Calculations on Al$_{20}$Cr$_{2}$Y in Fd$\bar{3}$m, No. 227 with r²SCAN yield an Y magnetic moment of 0.04 μB and a Cr magnetic moment of 1.74 μB.